Simulation summary

According to PBEsol, VWSi2C4 (#156) has a near-Fermi-level density of states (DOS, window half-width ≈ 0.2 eV) of 0.324 states/eV per atom, a Voigt–Reuss–Hill shear modulus of 98.72 GPa, a polycrystalline Young's modulus (Hill) of 259.1 GPa, an elastic stiffness coefficient c11 of 390.6 GPa, an elastic stiffness coefficient c12 of 136.8 GPa and an elastic stiffness coefficient c13 of 145.3 GPa.